Nb2O7V (space group P21/c) by r2SCAN+U+rVV10 → density 5.15 g/cm³, energy above competing phases 25 meV/atom
Ge3Ti (space group Cmcm) by r²SCAN → density 6.29 g/cm³, energy above competing phases 99 meV/atom, cohesive energy 4.31 eV/atom, states at Fermi level 0.27 per eV per atom